DFT results

YNbGe (space group I4/mmm, #139) was studied in r2SCAN, where its DOS(E_F) equals 0.57 per eV per atom.

Within r2SCAN, NiIr₃Ga₃ (space group Cmmm, #65) is found to have an enthalpy of formation of -0.31 eV/atom.